Computed values

## NpK2RbCl6 in P21/c, No. 14, Np-237 Mossbauer data
DFT-r2SCAN results
neptunium isomer shift referenced to NpAl2: 30 mm/s